Relaxed structures from a DFT study of F on O's site next to Sc on Hf's site in HfO2 (P21/c); on the O site with 3 Hf at a mean 2.08 Å

They can include metastable forms, forms that only their symmetry keeps from distorting, and reference structures, such as a clean host or a free molecule. Many lattices were held, and may come from another functional. Learned potentials proposed many of the starting structures, and made any amorphous part.

A supercell with the defect (1 F, 47 Hf, 95 O and 1 Sc atoms, charge -1, net moment 1 μB), relaxed in HSE06:
144
Lattice="-4.2489 10.3633 -5.2169 4.2489 10.3633 5.2169 11.0918 -5.1816 -5.2374" pbc="T T T"
Sc 7.692 5.301 -8.87
O 6.133 6.516 -7.933
O 6.625 3.821 -7.723
O 6.645 9.019 -7.724
O 8.496 6.084 -7.052
O 8.476 0.868 -7.041
O 3.356 6.052 -7.035
O 8.475 11.244 -7.033
Hf 5.086 4.975 -6.765
Hf 5.089 10.133 -6.76
Hf 7.3 2.375 -6.315
Hf 7.305 7.536 -6.323
Hf 2.185 7.555 -6.308
O 9.034 -1.724 -6.037
O 3.901 3.471 -6.018
O 9.02 3.466 -6.045
O -1.204 8.641 -6.028
O 3.907 8.637 -6.026
O 9.004 8.657 -5.996
O 10.912 -3.898 -5.364
O 10.847 1.252 -5.355
O 5.74 1.255 -5.344
O 0.627 6.439 -5.342
O 5.737 6.432 -5.333
O 10.851 6.437 -5.345
O 0.627 11.618 -5.34
O 5.745 11.607 -5.344
O 10.845 11.605 -5.341
O 6.219 3.925 -5.124
O 1.104 9.109 -5.11
O 6.212 9.103 -5.109
O 8.051 1.717 -4.434
O 2.937 6.898 -4.424
O 8.045 6.892 -4.426
F -2.142 12.108 -4.393
O 2.947 12.061 -4.441
O 8.047 12.077 -4.431
Hf 9.767 2.809 -4.157
Hf 4.641 13.173 -4.151
Hf 9.763 13.171 -4.155
Hf -0.33 13.313 -4.161
Hf 9.788 -2.404 -4.146
Hf 4.649 2.815 -4.144
Hf -0.471 8.003 -4.137
Hf 4.655 7.99 -4.141
Hf 9.758 7.984 -4.146
Hf 6.884 0.205 -3.707
Hf 11.992 0.206 -3.695
Hf 1.764 5.407 -3.7
Hf 6.867 5.391 -3.701
Hf 11.99 5.393 -3.707
Hf 1.752 10.589 -3.697
Hf 6.871 10.58 -3.704
Hf 11.979 10.578 -3.714
Hf 6.868 15.759 -3.701
O 8.599 -0.89 -3.435
O 3.46 4.298 -3.395
O 8.593 4.31 -3.432
O -1.609 9.51 -3.423
O 3.473 9.486 -3.413
O 8.586 9.487 -3.409
O 3.47 14.665 -3.421
O 8.577 14.666 -3.42
O 5.31 1.328 -2.741
O 10.419 1.334 -2.74
O 0.192 6.517 -2.727
O 5.31 6.516 -2.727
O 10.429 6.511 -2.734
O 0.214 11.735 -2.724
O 5.31 11.699 -2.735
O 10.42 11.689 -2.738
O 5.302 16.881 -2.736
O 5.781 -1.338 -2.504
O 0.667 3.847 -2.504
O 5.784 3.844 -2.532
O 10.899 3.846 -2.514
O 0.682 9.034 -2.495
O 5.783 9.03 -2.501
O 10.9 9.025 -2.507
O 0.702 14.237 -2.474
O 5.782 14.213 -2.503
O 7.63 0.845 -1.838
O 2.492 0.882 -1.781
O 7.622 6.046 -1.819
O 2.499 6.054 -1.809
O 12.741 6.058 -1.825
O 2.515 11.243 -1.817
O 7.616 11.24 -1.816
O 2.491 16.426 -1.818
Hf -0.911 10.164 -1.553
Hf 4.219 -0.211 -1.525
Hf -0.905 4.972 -1.523
Hf 4.222 4.967 -1.502
Hf 9.334 4.959 -1.541
Hf 4.219 10.148 -1.535
Hf 9.334 10.148 -1.538
Hf -0.914 15.321 -1.516
Hf 4.199 15.335 -1.549
Hf 1.295 2.406 -1.141
Hf 6.448 2.359 -1.116
Hf 11.544 2.375 -1.094
Hf 1.323 7.559 -1.083
Hf 6.445 7.551 -1.092
Hf 11.56 7.552 -1.095
Hf 1.317 12.728 -1.086
Hf 6.439 12.745 -1.092
Hf 1.315 17.923 -1.081
O 3.047 3.445 -0.782
O 8.201 3.423 -0.843
O 13.249 3.476 -0.815
O 8.159 8.65 -0.808
O 3.036 8.653 -0.797
O 3.037 13.829 -0.806
O 9.989 6.437 -0.126
O 4.878 6.481 -0.13
O 4.874 11.627 -0.126
O 5.532 3.892 0.031
O 0.264 3.915 0.111
O 10.47 3.928 0.106
O 0.24 9.103 0.117
O 5.351 9.123 0.11
O 10.468 9.102 0.101
O 0.235 14.28 0.121
O 5.347 14.293 0.107
O 0.206 19.44 0.093
O 2.073 6.888 0.798
O 7.174 6.915 0.792
O 12.309 6.886 0.778
O 2.074 12.074 0.795
O 7.178 12.086 0.799
O 2.062 17.267 0.804
Hf 3.785 7.991 1.081
Hf 8.887 7.987 1.073
Hf 3.779 13.176 1.06
Hf 5.959 5.395 1.509
Hf 6.007 10.58 1.52
O 2.615 9.492 1.82
O 7.725 9.506 1.803
O 2.611 14.677 1.805
O 2.534 4.241 1.884
O 4.408 6.532 2.507
O 4.447 11.711 2.48
O 4.927 9.041 2.719
Hf 3.368 10.145 3.712
